{"compound": "low-density non-crystalline InGaZnO4 (mass density 5.53 g/cm³)", "system": "In atom (with a share of the trapped electrons; neighbours O at 2.17, 2.20, 2.25, 2.31 and 2.39 Å; nearest metal In at 3.14 Å; 1.89 Å from the defect) at an O vacancy (charge 0; the missing O was bonded to 2 In and 1 Zn; nearest metals In at 1.6 Å, In at 1.9 Å, Zn at 3.4 Å, Zn at 3.4 Å and Zn at 3.5 Å)", "method": "LAK on r2SCAN geometries", "remark": "such values missed their lab check, which had only other elements; a learned potential made the glass", "¹¹⁵In quadrupolar coupling constant C_Q [MHz]": -117, "electric-field-gradient (EFG) asymmetry η": 0.74}